When cleavage on the (111) plane of HfC (Fm-3m) (cut between atomic planes 1.34 Å apart, with Hf outermost on one side and C on the other) is calculated with DFT-r2SCAN (remark: r2SCAN probably overstates the clean faces' magnetism), the unrelaxed E_sep (opening δ = 1.05 Å) is 6.086 J/m², the unrelaxed E_sep (opening δ = 1.4 Å) is 8.223 J/m², the unrelaxed E_sep (opening δ = 1.9 Å) is 10.223 J/m², the unrelaxed E_sep (opening δ = 2.6 Å) is 10.893 J/m², the unrelaxed E_sep (opening δ = 3.6 Å) is 11.698 J/m² and the rigid separation energy in the large-separation limit is 11.477 J/m².

When cleavage through a sheet of interstitial O in the (100) plane of Cu (Fm-3m) (3.92 O per nm² or 1 per 4 primitive cells of the plane, neutral cell, cut between atomic planes 1.79 Å apart) is calculated with DFT-r2SCAN, the unrelaxed E_sep (opening δ = 2.2 Å) is 2.229 J/m² and the rigid separation energy in the large-separation limit is 2.454 J/m².

We ran DFT-r2SCAN on cleavage fracture on a (111) plane decorated with Ga_Si substitutional defects in CoSi2 (Fm-3m) (fluorite-type structure, 2.05 Ga per nm² (1 per 4 primitive surface cells), charge-neutral cell, cleaved between atomic planes 1.53 Å apart, Si-terminated on both sides) and found that its rigid separation energy in the large-separation limit is 3.348 J/m².

When decohesion between adjacent (110) planes in NiSi (Pnma) (MnP type, b < a < c, corrugated cleavage with the two halves interlocking by 0.40 Å, Si-terminated on both sides) is calculated with DFT-r2SCAN (remark: this cut was chosen for its relaxed work, and a flat one may break fewer bonds), the unrelaxed E_sep (opening δ = 0.15 Å) is 0.133 J/m², the unrelaxed E_sep (opening δ = 0.3 Å) is 0.444 J/m², the unrelaxed E_sep (opening δ = 0.45 Å) is 0.842 J/m², the unrelaxed E_sep (opening δ = 0.6 Å) is 1.270 J/m², the unrelaxed E_sep (opening δ = 0.8 Å) is 1.836 J/m² and the unrelaxed E_sep (opening δ = 1.05 Å) is 2.488 J/m².

We ran DFT-r2SCAN on decohesion between adjacent (100) planes in HfO2 (Pca21) (polar orthorhombic structure, axes b < c < a, cut between atomic planes 0.17 Å apart, with O outermost on both sides) and found that its unrelaxed E_sep (opening δ = 1.05 Å) is 3.246 J/m², its unrelaxed E_sep (opening δ = 1.4 Å) is 3.949 J/m², its unrelaxed E_sep (opening δ = 1.9 Å) is 4.484 J/m², its unrelaxed E_sep (opening δ = 2.6 Å) is 4.788 J/m², its unrelaxed E_sep (opening δ = 3.6 Å) is 4.914 J/m² and its rigid separation energy in the large-separation limit is 4.943 J/m².

When cleavage fracture on a (111) plane decorated with Cr_Rh substitutional defects in Rh (Fm-3m) (Γ_Cr = 4.0 nm⁻² (1 per 4 primitive 2D cells), cell charge q = 0, cleaved between atomic planes spaced by 2.19 Å) is calculated with DFT-r2SCAN (remark: r2SCAN probably overstates the clean faces' magnetism), the unrelaxed E_sep (opening δ = 0.25 Å) is 0.434 J/m², the unrelaxed E_sep (opening δ = 0.45 Å) is 1.079 J/m², the unrelaxed E_sep (opening δ = 0.65 Å) is 1.751 J/m², the unrelaxed E_sep (opening δ = 0.9 Å) is 2.498 J/m², the unrelaxed E_sep (opening δ = 1.4 Å) is 3.547 J/m² and the unrelaxed E_sep (opening δ = 2.2 Å) is 4.302 J/m².

When brittle cleavage on a (10-10) plane containing an interstitial oxygen layer in TaN (P-6m2) (WC prototype, O coverage 2.95 nm⁻², i.e. 1 O per 4 primitive in-plane cells, charge-neutral supercell, cut through an interplanar gap of 1.70 Å, one face N-terminated and the other Ta-terminated) is calculated with DFT-r2SCAN (remark: r2SCAN probably overstates the clean faces' magnetism), the rigid separation energy in the large-separation limit is 5.591 J/m².

We ran DFT-r2SCAN on decohesion between adjacent (100) planes in TaKO3 (Pm-3m) (cubic perovskite structure, cleaved across a 2.00 Å interlayer gap, exposing an K,O layer on one surface and an Ta,O layer on the opposite surface) (remark: may depend on the slab's thickness) and found that its rigid separation energy in the large-separation limit is 3.964 J/m².

We ran DFT-r2SCAN on decohesion between adjacent (100) planes in Ge (Fd-3m) (bulk interplanar distance at the cut d = 1.42 Å) and found that its unrelaxed E_sep (opening δ = 1.4 Å) is 2.505 J/m², its unrelaxed E_sep (opening δ = 1.9 Å) is 2.971 J/m², its unrelaxed E_sep (opening δ = 2.6 Å) is 3.269 J/m², its unrelaxed E_sep (opening δ = 3.6 Å) is 3.399 J/m² and its rigid separation energy in the large-separation limit is 3.435 J/m².

When cleavage on the (01-12) plane of SiO2 (P3121) (α-quartz structure, cut between atomic planes 0.23 Å apart, with O outermost on one side and Si on the other) is calculated with DFT-r2SCAN (remark: the indices depend on the axes' setting, which may be turned 180° about c from the usual one), the unrelaxed E_sep (opening δ = 1.4 Å) is 5.797 J/m², the unrelaxed E_sep (opening δ = 1.9 Å) is 6.799 J/m², the unrelaxed E_sep (opening δ = 2.6 Å) is 6.832 J/m² and the unrelaxed E_sep (opening δ = 3.6 Å) is 6.912 J/m².